Simulation summary

Crystal	Symmetry	Functional	Average of the 10 shortest interatomic distances from the Zr site [Å]
Au4 Mn1 Zr1	No. 12	r2SCAN	2.894